First-principles data

We ran r²SCAN on C_Si-C_Si in 4H-silicon carbide (ground-state configuration in each charge state) (remark: not checked against measurements) and found that its lowest principal value of the elastic dipole (positive if it expands the crystal) (charge +2, Fermi level at the valence band top) is -31.4 eV, its middle principal value of the elastic dipole (positive if it expands the crystal) (charge +2, Fermi level at the valence band top) is -22.1 eV and its highest principal value of the elastic dipole (positive if it expands the crystal) (charge +2, Fermi level at the valence band top) is -8.6 eV.